At the DFT (LDA) level, ScTaO4 (#15) (biaxial ε∥ = -3.6%, (001) plane) shows a calculated lowest direct band-gap energy E_dir of 3.711 eV.
According to DFT (r2SCAN), WCo8 (#139) has a net magnetic moment μ of 1.39 Bohr magnetons per atom.